Simulation summary

compound  case  method  result
transition state of the gas-phase reaction Hf(MeCp)2(CH3)2 + Si(OH)(CH3)(OSiH3)2 → Hf(OSi(CH3)(OSiH3)2)(MeCp)(CH3)2 + MeCpH  singlet path; second reactant: a molecular model of a silanol beside a methyl; surface modeled: a low-k organosilicate; MeCpH: 1-methylcyclopentadiene  ωB97X-D3(BJ)  Hf-C distance (breaking bond) 2.62 Å; Hf-C Mayer bond order (breaking bond) 0.67; H-O distance (breaking bond) 1.24 Å; H-O Mayer bond order (breaking bond) 0.34; Hf-O distance (forming bond) 2.14 Å; Hf-O Mayer bond order (forming bond) 0.52
reactant complex of the gas-phase reaction Hf(CH3)2Cp2 + HOSiH2OSiH2OH → Hf(OSiH2OSiH2OH)(CH3)Cp2 + CH4  singlet; path: direct proton transfer from the second OH; second reactant: a molecular model of a pair of neighbouring silanols; surface modeled: silica  ωB97X-D3(BJ)  Hf-C distance (bond that the reaction breaks) 2.28 Å; Hf-C Mayer bond order (bond that the reaction breaks) 1.04; H-O distance (shorter bond that the reaction breaks) 0.96 Å; H-O Mayer bond order (shorter bond that the reaction breaks) 0.89; H-O distance (longer bond that the reaction breaks) 0.97 Å; H-O Mayer bond order (longer bond that the reaction breaks) 0.92